DFT results

When Cd3IrAu2 [P4/mmm] is calculated with PET-OMAD-S (machine-learned potential), the C44 is 47.61 GPa, the VRH Poisson's ratio is 0.395, the longitudinal sound speed in the polycrystalline material is 3.351 km/s, the polycrystalline shear wave velocity is 1.396 km/s and the elastic Debye temperature θ_D is 181.1 K. When orthorhombic Ir₂RhZn [Pmm2, No. 25] is calculated with rMS-RPBEl, the DOS within ~0.2 eV of E_F is 0.863 states/eV per atom and the mean magnitude of the group velocity on the Fermi surface is 3.429 10⁵ m/s. We ran r²SCAN+rVV10 on cubic MgZnGe [F-43m, No. 216] and found that its average volume per atom is 18 A^3/atom. We ran r2SCAN meta-GGA on ScTaGa [P4/nmm] and found that its average volume per atom is 19 A^3/atom. When tetragonal BeSnGe₂P₄ [I-4, No. 82] is calculated with r2SCAN meta-GGA, the DOS within ~0.2 eV of E_F is 0.468 states/eV per atom. When tetragonal HgP₂ [I4₁22, No. 98] is calculated with r2SCAN meta-GGA, the DOS within ~0.2 eV of E_F is 0.062 states/eV per atom. We ran HSE06 hybrid DFT on trigonal Hf₂TaC₃ [P-3m1, No. 164] and found that its calculated VBM–CBM gap is 0.0 eV. We ran HISS on rhombohedral WTe₃Se₈ [R-3m, No. 166] (P = 2 GPa) and found that its calculated VBM–CBM gap is 0.0 eV.